Simulation summary

At the HISS level, an O vacancy with added N near the interface of amorphous SiO2 on amorphous InGaZnO4 (3.3 Å into the amorphous InGaZnO4 from interface 1) (remark: one site in one model; includes a wider rearrangement of the stack; a lower structure may be missing; the passivant doesn't stay bonded at the defect; an unsure charge correction; not checked against measurements) shows a passivation reaction energy (negative if exothermic) exchanging atoms with N2 molecules (Fermi level at mid-gap of amorphous InGaZnO4) of -1.25 eV and a passivation reaction energy (negative if exothermic) from NH3, releasing 3/2 H2 (Fermi level at mid-gap of amorphous InGaZnO4) of -0.02 eV.
At the DFT-HSE06 level, O vacancy with added N near the amorphous Al2O3/amorphous InGaZnO4 interface (z = 5.1 Å into amorphous Al2O3, with z = 0 at interface 2) (remark: one site in one model; includes a wider rearrangement of the stack; a lower structure may be missing; the defect moves or rebonds away from this site; an unsure charge correction; not checked against measurements) shows a passivation reaction energy (negative if exothermic) exchanging atoms with N2 molecules (Fermi level at mid-gap of amorphous InGaZnO4) of 1.07 eV and a passivation reaction energy (negative if exothermic) from NH3, releasing 3/2 H2 (Fermi level at mid-gap of amorphous InGaZnO4) of 2.18 eV.
According to HISS, an O vacancy with added N near the Al2O3/In0.5Ga0.5As(110) interface (in a-Al2O3, 0.3 Å from In0.5Ga0.5As/Al2O3 interface 1 at the top In0.5Ga0.5As(110) surface) (remark: one site in one model; includes a wider rearrangement of the stack; not checked against measurements) has a passivation reaction energy (negative if exothermic) exchanging atoms with N2 molecules (Fermi level at mid-gap of In0.5Ga0.5As) of -0.85 eV and a passivation reaction energy (negative if exothermic) from NH3, releasing 3/2 H2 (Fermi level at mid-gap of In0.5Ga0.5As) of 0.37 eV.